Formula & Symmetry & Method & Remark & Stiffness matrix element C12 [GPa] & Stiffness matrix element C44 [GPa] & Maximum site-projected spin moment [μ_B] & Poisson's ratio (Voigt–Reuss–Hill average) & Longitudinal sound velocity vl (polycrystalline) [km/s] & Transverse elastic wave velocity in the polycrystal [km/s] \\
\hline
MnRuFeAl & F-43m & GGA-PBEsol & not the ground state & 160.1 & 163.4 & 2.370 & 0.255 & 6.899 & 3.955 \\